## In-Zn-O in the amorphous phase (In:Zn at. ratio 1:5), Zn atom (bonded to 4 O at 1.96 to 2.01 Å), no defects, quench #5
r2SCAN results
remark: such values missed their lab check; a learned potential made the glass; the sign means little, as η is near 1
⁶⁷Zn C_Q: -11.7 MHz
η<sub>Q</sub>: 0.93